DFT results

Calculations on RbBaP (space group P6₃/mmc, hexagonal) with r2SCAN+rVV10 yield a calculated band-gap energy of 1.02 eV.